Calculated properties

With HSE06+rVV10 on r²SCAN+rVV10 geometries, we obtain for one platinum atom on an unsupported 1T-ZrS$_2$ monolayer with two sulfur vacancies, one on each side, at the closest possible distance (initial adsorption site, periodic layer of 46 atoms per supercell) an energy of the highest occupied state referenced to the atom-side vacuum level of -5.19 eV and a LUMO energy relative to the vacuum level on the atom's side of -4.88 eV. Calculations on individual K atom on a free-standing 1H-WS$_2$ membrane with a single-atom W vacancy (initial adsorption site, periodic layer of 80 atoms per supercell) with HSE06+rVV10 on r²SCAN+rVV10 geometries yield an energy of the highest occupied state referenced to the atom-side vacuum level of -4.71 eV and a LUMO energy relative to the vacuum level on the atom's side of -4.06 eV. Calculations on single sodium adatom on suspended monolayer MoTe$_2$ (1H polytype) without defects (initial adsorption site, periodic layer of 63 atoms per supercell) with HSE06+rVV10 on r²SCAN+rVV10 geometries (remark: the spin state depends on the k-mesh) yield an energy of the highest occupied state referenced to the atom-side vacuum level of -3.58 eV and a LUMO energy relative to the vacuum level on the atom's side of -3.09 eV. Calculations on free-standing monolayer 1H-MoS$_2$ with a 21.8°, S-S-bonded 5-7 tilt boundary and one adsorbed Ru atom (initial adsorption site, periodic layer of 120 atoms per supercell) with r²SCAN+rVV10 (remark: the cell has a second, opposite boundary; the spin state depends on the k-mesh) yield an energy of the highest occupied state referenced to the atom-side vacuum level of -5.48 eV and a LUMO energy relative to the vacuum level on the atom's side of -5.42 eV. Calculations on Ga adatom on a free-standing 1H-MoSe$_2$ monolayer with a V_Se2 column vacancy (top and bottom Se of the same column missing) (initial adsorption site, periodic layer of 79 atoms per supercell) with r²SCAN+rVV10 yield an energy of the highest occupied state referenced to the atom-side vacuum level of -4.99 eV and a LUMO energy relative to the vacuum level on the atom's side of -4.45 eV. With r²SCAN+rVV10, we obtain for one Pd atom on free-standing monolayer h-BN with a four-atom hole (one N and its three neighbours) (where it lands, in a periodic sheet of 68 atoms) an energy of the highest occupied state referenced to the atom-side vacuum level of -5.89 eV and a LUMO energy relative to the vacuum level on the atom's side of -5.38 eV. Calculations on Cu single atom on defective free-standing 1H-MoSe$_2$ monolayer with a seven-atom vacancy (1 Mo + its 6 Se neighbours) (initial adsorption site, periodic layer of 74 atoms per supercell) with r²SCAN+rVV10 (remark: the spin state depends on the k-mesh) yield an energy of the highest occupied state referenced to the atom-side vacuum level of -5.45 eV and a LUMO energy relative to the vacuum level on the atom's side of -5.20 eV. Calculations on one Ti atom on freestanding single-layer h-BN with an isolated B monovacancy (initial adsorption site, periodic layer of 71 atoms per supercell) with r²SCAN+rVV10 yield an energy of the highest occupied state referenced to the atom-side vacuum level of -3.70 eV and a LUMO energy relative to the vacuum level on the atom's side of -2.39 eV. With r²SCAN+rVV10, we obtain for W/1H-WS$_2$ free-standing monolayer with a four-S vacancy cluster made of two adjacent empty columns (one W atom) (initial adsorption site, periodic layer of 77 atoms per supercell) an energy of the highest occupied state referenced to the atom-side vacuum level of -5.26 eV and a LUMO energy relative to the vacuum level on the atom's side of -4.45 eV. With r²SCAN+rVV10, we obtain for lone Au atom on a substrate-free h-BN monolayer with a four-atom hole left by taking out one N and its three nearest neighbours (initial adsorption site, periodic layer of 68 atoms per supercell) an energy of the highest occupied state referenced to the atom-side vacuum level of -6.01 eV and a LUMO energy relative to the vacuum level on the atom's side of -5.16 eV. Calculations on Bi adatom on a free-standing 1H-WSe$_2$ monolayer with a V_Se2 column vacancy (top and bottom Se of the same column missing) (initial adsorption site, periodic layer of 79 atoms per supercell) with r²SCAN+rVV10 yield an energy of the highest occupied state referenced to the atom-side vacuum level of -5.05 eV and a LUMO energy relative to the vacuum level on the atom's side of -4.71 eV. Calculations on one V atom on free-standing pristine monolayer 1H-MoSe2 (where it lands, in a periodic sheet of 81 atoms) with r²SCAN+rVV10 yield an energy of the highest occupied state referenced to the atom-side vacuum level of -4.30 eV and a LUMO energy relative to the vacuum level on the atom's side of -3.69 eV. With HSE06+rVV10 on r²SCAN+rVV10 geometries, we obtain for one tantalum atom on an unsupported 1T-HfS$_2$ monolayer with two sulfur vacancies, one on each side, at the closest possible distance (initial adsorption site, periodic layer of 46 atoms per supercell) (remark: the spin state depends on the k-mesh) an energy of the highest occupied state referenced to the atom-side vacuum level of -4.86 eV and a LUMO energy relative to the vacuum level on the atom's side of -4.53 eV. Calculations on Fe adatom on a free-standing 1H-MoSe$_2$ monolayer containing a single top-layer Se vacancy (at its adsorption site for approach from above, sheet supercell of 80 atoms) with HSE06+rVV10 on r²SCAN+rVV10 geometries yield an energy of the highest occupied state referenced to the atom-side vacuum level of -5.13 eV and a LUMO energy relative to the vacuum level on the atom's side of -4.20 eV. With r²SCAN+rVV10, we obtain for single zirconium adatom on suspended monolayer MoSe$_2$ (1H polytype) without defects (initial adsorption site, periodic layer of 81 atoms per supercell) an energy of the highest occupied state referenced to the atom-side vacuum level of -3.95 eV and a LUMO energy relative to the vacuum level on the atom's side of -3.64 eV. Calculations on single Nb atom on suspended monolayer h-BN with a six-atom nanopore (one ring missing), 6 rim atoms each saturated by one H (initial adsorption site, periodic layer of 72 atoms per supercell) with HSE06+rVV10 on r²SCAN+rVV10 geometries yield an energy of the highest occupied state referenced to the atom-side vacuum level of -4.06 eV and a LUMO energy relative to the vacuum level on the atom's side of -2.19 eV.